aqueous-phase Si–N bond scission by HF + H3O⁺ in the SiCN model cluster Si(CH3)(NH2)2-NHSiH3, 3 further explicit waters, etchant at 1 mol/L, its parts already together, an alternative to the lowest path found, associative path | ωB97M-V/C-PCM//B3LYP-D4 (remark: this method missed its lab check; ωB97M-V's Si-N barriers are far below those from measured etch rates) | activation free energy at 25 °C (largest rise from the reactants or any earlier minimum): 41.8 kJ/mol